| Crystal | Space group | Functional | ΔE_Cl* (MLFF energy and relaxation, not DFT-relaxed) [eV] | ML-potential ΔE_ads(OH) on the ML-relaxed, not DFT-relaxed, structure [eV] | Machine-learning force field (MLFF) ΔE_ads(Cl) − ΔE_ads(OH) after MLFF relaxation with no DFT refinement [eV] |
|---|---|---|---|---|---|
| Cu₂₉Be₃Ge₄(31-6) | C2/m | learned potential, on a structure that it relaxed and DFT didn't | -1.42 | -1.34 | -0.09 |